Simulation summary

r²SCAN+rVV10 run on gaseous trimethoxyphosphine (P(OMe)3), O atom (bonded to C and P; one of 3 alike), isolated molecule finished: O-C bond distance = 1.43 angstrom, O-P bond distance = 1.63 angstrom
DFT (r2SCAN) run on low-density a-InGaZnO4 model with ρ = 4.75 g·cm⁻³, In atom (bonded to 6 O; 3.55 Å from the defect) at an O vacancy holding two H (charge 0; as two H on metals; the missing O was bonded to 1 In, 1 Ga and 1 Zn; nearest metals Ga at 2.0 Å, Zn at 2.2 Å, In at 2.2 Å, Ga at 3.0 Å and Zn at 3.7 Å) (remark: such values missed their lab check, which had only other elements; a learned potential made the glass) finished: C_Q (e²qQ/h) of ¹¹⁵In = -185 MHz, EFG tensor asymmetry = 0.76
r²SCAN with HSE06 band edges run on baddeleyite-type HfO2, erbium dopant on a hafnium site (remark: this method missed its lab check) finished: most positive thermodynamically stable charge state = 1 e, minimum stable charge q_min = -1 e
ωB97M-V//ωB97X-D3(BJ) run on reactant complex of the gas-phase abstraction Ir(MeCp)(chd) + CH3 → Ir(cyclo[CH2CHCHCHCHCH])(MeCp) + CH4, doublet; chd: 1,3-cyclohexadiene (remark: not checked against measurements) finished: 298 K enthalpy referenced to the isolated reactants = -5.0 kJ mol⁻¹
r²SCAN+rVV10 run on amorphous SiO2 with 4.1 OH per nm², reaction O-[C4H12NSi]* + MoF6 → O-MoF5* + [C4H12NSi]F at a full inhibitor layer of bis(dimethylamino)dimethylsilane (bound by SiMe2(NMe2)2 + H* → SiC4H12N* + C2H7N; 2.1 per nm²), less one molecule per cell,, 1.45 nm² cell (remark: its electronic state is in doubt; one patch of a glass that a learned potential made; the reference layer relaxed to a lower form; the slab has a lower form) finished: net Bader charge of the reacting O atom at the TS = -1.52 e, net Bader charge of the reacting Si atom at the TS = 3.09 e, net Bader charge of the reacting Mo atom at the TS = 3.13 e, net Bader charge of the reacting F atom at the TS = -0.74 e
CCSD(T)//ωB97X-D3(BJ) run on Rh⁺ production in the gas phase through e⁻ + RhF → Rh⁺ + F + 2e⁻ (remark: not checked against measurements; an atom's spin-orbit lowering may be too small) finished: thermochemical threshold at 0 K = 11.39 eV
r²SCAN+rVV10 run on one Ni atom on free-standing pristine monolayer h-BN, at 4% biaxial tension, at the transition state for passing through finished: atom-to-midplane distance of the sheet = 0.36 angstrom, QB(Ni) = 0.21 e, m_Hirshfeld(Ni) = 0.00 Bohr magnetons, M_tot = 0 Bohr magnetons, shortest Ni–B interatomic distance = 1.78 angstrom, shortest Ni–N interatomic distance = 1.80 angstrom
ωB97M-V//ωB97X-D3(BJ) run on gaseous GeBrI3, name: bromotriiodogermane finished: I 5p component of the MO emptied upon vertical ionization = 100 %, root-mean-square radius of the orbital emptied on vertical ionisation = 2.4 angstrom